Calculated properties

With PBE+D3(BJ), we obtain for hexagonal W$_{3}$PtS$_{8}$ (space group P-6m2, #187) an atomic volume of 17.6 Å³/atom.
With DFT-PBE, we obtain for monoclinic Li$_{2}$CoRhO$_{4}$ (space group C2/m, #12) (-0.5% biaxial strain parallel to (100)) an atomic volume of 8.9 Å³/atom.